DFT results

When Ge4 Hf2 Pd4 Sc1 in Immm is calculated with DFT-r2SCAN, the average Bader volume of Sc is 12.4 Å³, the average Bader volume of Hf is 14.2 Å³, the average Bader volume of Pd is 18.3 Å³ and the average Bader volume of Ge is 18.2 Å³.

When Bi2 C1 Sb1 Sc5 in P4/mmm is calculated with DFT-r2SCAN, the average Bader volume of Sc is 12.3 Å³, the average Bader volume of C is 16.7 Å³, the average Bader volume of Bi is 40.9 Å³ and the average Bader volume of Sb is 45.2 Å³.

When Na2LiTlF6 in P21/c is calculated with DFT-r2SCAN, the average Bader volume of Na is 8.2 Å³, the average Bader volume of Li is 3.1 Å³, the average Bader volume of Tl is 14.8 Å³ and the average Bader volume of F is 15.1 Å³.

When In4 Pd1 Zr3 in P4/mmm is calculated with DFT-r2SCAN, the average Bader volume of Zr is 18.5 Å³, the average Bader volume of Pd is 18.7 Å³ and the average Bader volume of In is 23.1 Å³.

We ran DFT-r2SCAN on B3 C2 La2 in Cmmm and found that its average Bader volume of La is 20.6 Å³, its average Bader volume of B is 7.9 Å³ and its average Bader volume of C is 16.8 Å³.

We ran DFT-r2SCAN on FeB-type MnB in Pnma and found that its average Bader volume of Mn is 8.9 Å³ and its average Bader volume of B is 7.8 Å³.

When Mn1 N4 Sr4 in Pnma is calculated with DFT-r2SCAN, the average Bader volume of Sr is 19.4 Å³, the average Bader volume of Mn is 14.9 Å³ and the average Bader volume of N is 20.6 Å³.

When Ga3 La1 in P63/mmc is calculated with DFT-r2SCAN, the average Bader volume of La is 23.3 Å³ and the average Bader volume of Ga is 21.1 Å³.

We ran DFT-r2SCAN on LaNi2In5 in Immm and found that its average Bader volume of La is 25.3 Å³, its average Bader volume of Ni is 17.1 Å³ and its average Bader volume of In is 22.5 Å³.

When Sr4Fe3MoO12 in Im-3m is calculated with r2SCAN+U, the average Bader volume of Sr is 15.7 Å³, the average Bader volume of Fe is 7.1 Å³, the average Bader volume of Mo is 8.0 Å³ and the average Bader volume of O is 12.5 Å³.

When Ba2 Se4 Ti1 in P21/m is calculated with r2SCAN+rVV10, the average Bader volume of Ba is 27.9 Å³, the average Bader volume of Ti is 10.8 Å³ and the average Bader volume of Se is 37.6 Å³.

When As3 Mo3 Rb2 in P-6m2 is calculated with r2SCAN+rVV10, the average Bader volume of Rb is 30.1 Å³, the average Bader volume of Mo is 15.4 Å³ and the average Bader volume of As is 33.8 Å³.

We ran DFT-r2SCAN on CuCl in Fm-3m and found that its average Bader volume of Cu is 12.1 Å³ and its average Bader volume of Cl is 20.7 Å³.

We ran r2SCAN+rVV10 on C30H30N4O8 in P-1 and found that its average Bader volume of C is 8.9 Å³, its average Bader volume of H is 5.8 Å³, its average Bader volume of O is 16.8 Å³ and its average Bader volume of N is 12.8 Å³.

We ran r2SCAN+U on CaYV2O6 in P21 and found that its average Bader volume of Ca is 11.2 Å³, its average Bader volume of Y is 11.9 Å³, its average Bader volume of V is 7.2 Å³ and its average Bader volume of O is 12.1 Å³.

When Cr2 Na1 O8 Pm1 in I-4m2 is calculated with DFT-r2SCAN, the average Bader volume of Na is 8.1 Å³, the average Bader volume of Pm is 15.5 Å³, the average Bader volume of Cr is 7.0 Å³ and the average Bader volume of O is 16.1 Å³.

When Cs2S2O6 (caesium dithionate) in P63mc is calculated with DFT-r2SCAN, the average Bader volume of Cs is 37.1 Å³, the average Bader volume of S is 5.5 Å³ and the average Bader volume of O is 18.8 Å³.

We ran DFT-r2SCAN on B4 Ba2 S13 Sr5 in C2/c and found that its average Bader volume of Ba is 26.3 Å³, its average Bader volume of Sr is 18.9 Å³, its average Bader volume of B is 4.1 Å³ and its average Bader volume of S is 31.6 Å³.

We ran r2SCAN+rVV10 on Hf2 Na2 Se6 Zn1 in C2/m and found that its average Bader volume of Na is 9.4 Å³, its average Bader volume of Zn is 12.3 Å³, its average Bader volume of Hf is 13.1 Å³ and its average Bader volume of Se is 34.2 Å³.

We ran DFT-r2SCAN on Ge1 Ni2 Sr1 in P63/mmc and found that its average Bader volume of Sr is 20.3 Å³, its average Bader volume of Ni is 17.0 Å³ and its average Bader volume of Ge is 21.8 Å³.

We ran DFT-r2SCAN on Cu4 Ga3 In1 Y2 in P-4m2 and found that its average Bader volume of Y is 16.3 Å³, its average Bader volume of Cu is 16.9 Å³, its average Bader volume of In is 20.9 Å³ and its average Bader volume of Ga is 18.3 Å³.

When Al3 Ge2 Hf3 Ru1 in P-62m is calculated with DFT-r2SCAN, the average Bader volume of Hf is 15.1 Å³, the average Bader volume of Ru is 31.2 Å³, the average Bader volume of Al is 8.1 Å³ and the average Bader volume of Ge is 25.7 Å³.

We ran DFT-r2SCAN on Al4 Au1 Rh5 in P4/mmm and found that its average Bader volume of Rh is 20.0 Å³, its average Bader volume of Au is 17.7 Å³ and its average Bader volume of Al is 4.9 Å³.

We ran DFT-r2SCAN on Ca2 Lu2 O1 Sn2 in I4/mmm and found that its average Bader volume of Ca is 15.8 Å³, its average Bader volume of Lu is 15.6 Å³, its average Bader volume of Sn is 48.7 Å³ and its average Bader volume of O is 14.0 Å³.